DFT results

| Crystal | Space group | Theory | Remark | Excess enthalpy over a mechanical mixture of Fm-3m CaF2 and Fm-3m CdF2 [meV atom⁻¹] |
|---|---|---|---|---|
| CdCaF4 | P4/mmm, #123 | r2SCAN | doubtful: it includes the strain energy of another functional's geometry | 2.302 |